DFT results

Calculations on TaSn2S5Se (space group Cm) with PBE+D3(BJ) yield a lowest optical phonon frequency at Γ (imaginary shown as negative) of 50.92 cm^-1.
Calculations on cubic RbAgF3 (space group Pm-3m) with PBEsol yield a DOS within ~0.4 eV of EF of 0.274 states/eV per atom.
With PBEsol, we obtain for WMoN2 (space group P3m1) a G_VRH of 77.33 GPa, an E_Hill of 213.8 GPa, an elastic stiffness c11 of 374.8 GPa, an elastic stiffness c12 of 208.4 GPa, an elastic stiffness c13 of 250.7 GPa and an elastic stiffness c33 of 678.1 GPa.
With PET-OMat-S (machine-learned potential), we obtain for the (110) surface of Mn2AuAl (space group Pmmm) (6.7 Å film) an E_surf of 1.23 J m-2.
Calculations on a neutral Pd-on-Ni antisite in PdNiSi (space group P31m) (27-atom cell, from the pure elements) with r2SCAN (remark: doubtful: it includes the strain energy of another functional's geometry) yield a ΔEf of -0.21 eV.
Calculations on monoclinic SnSi3Ge3C (space group Cm) with GFN1-xTB (tight binding) yield a DOS within ~0.4 eV of EF of 0.161 states/eV per atom.
With PET-OMat-S (machine-learned potential), we obtain for triclinic Ta3Nb3P4N2 (space group P1) a transverse wave speed cT in a polycrystalline solid of 3.422 km s⁻¹ and a θD^el of 466.0 K.
With PBE, we obtain for tetragonal CaMgH4 (space group I4_1md) (remark: doubtful) a me* of 0.64 m0.
Calculations on O substituting for N (site 2 of 3) in HfZr3CN3 (space group R3m) (1 in 12) with SevenNet-l3i5 (machine-learned potential) yield a substitutional energy of -1.32 eV.
Calculations on Si5C3Ge2 (space group C2) with HSE06@PBE yield a calculated Eg^dir of 1.172 eV.
Calculations on the neutral point defect In_i in cubic InN (supercell of 32 atoms) with PBE+D3(BJ) yield a calculated largest spacing between adjacent energy levels near the Fermi level of 0.230 eV and a calculated energy separation between the highest filled and lowest empty states of 0.000 eV. In the lab, undoped InN (zincblende, F-43m) shows a band gap of 0.61 eV (direct).
With rev-vdW-DF2, we obtain for the (0001) facet of alpha-Ga2O3 (space group R-3c) (d_slab = 6.7 Å) an electron affinity (EA) of 4.35 eV. In the lab, Ga2O3 (C2/m) shows an electron affinity of 4 eV (approximate).
With PBE, we obtain for the point defect Pt_Ni (site 2 of 4) in monoclinic MnFe2Ni9 (space group P2/m) (1 out of 18) a lattice parameter a of 5.061 Å, a b of 3.578 Å, a unit-cell parameter c of 8.001 Å, an average bond length at the dopant site (12 nearest neighbors) of 2.578 Å and a per-atom volume change ΔV/V0 of 2.168 %.
Calculations on Mg2TiGeO6 (space group R3) with r2SCAN yield a me* of 1.53 m0.
With PBEsol, we obtain for the (001) facet of monoclinic ZnSiO3 (space group C2/m) (d_slab = 11.0 Å) a valence band maximum below the vacuum level of 7.65 eV.
With r2SCAN, we obtain for Ta3Nb (space group Fm-3m) (remark: doubtful: it includes the strain energy of another functional's geometry) a ΔE_mix vs. Im-3m Ta and Im-3m Nb of 2.009 meV atom⁻¹.
Calculations on the (11-20) facet of rhombohedral ZnSnPAs (space group R3m) (d_slab = 8.3 Å) with PET-OMAD-S (machine-learned potential) yield an E_surf of 0.62 J m-2.
With LDA, we obtain for the neutral point defect O_i in AlB2-type MgB2 (B-rich case, periodic cell with 24 atoms) a ΔEf of -2.30 eV.
With PBE, we obtain for tetragonal NbWCr2N2 (space group P4/nmm) a lattice parameter a of 2.998 Å, a unit-cell parameter c of 14.67 Å, a theoretical density of 10.29 g/cc, a nearest-neighbor distance averaged over all atoms of 2.065 Å and a minimum interatomic distance of 1.979 Å.
With PBEsol, we obtain for monoclinic Rh3Te4 (space group C2/m) an average volume per atom of 21.4 A^3/atom.
Calculations on the (110) facet of monoclinic InTe (space group C2/m) (d_slab = 12.4 Å) with WC yield an electron affinity (EA) of 4.79 eV.
Calculations on the point defect Au_Pt (site 2 of 4) in monoclinic TiPtSi2 (space group Pm) (1 out of 8) with PBEsol yield a DOS within ~0.4 eV of EF of 0.586 states/eV per atom.
With PBE+D3, we obtain for a (001)-oriented film of SiO2 (film thickness ~7 Å) an electron affinity (EA) of 4.47 eV.
Calculations on the (010) surface of AgCuSnSe3 (space group Cm) (8.3 Å film) with PBE yield an electron affinity (EA) of 5.02 eV.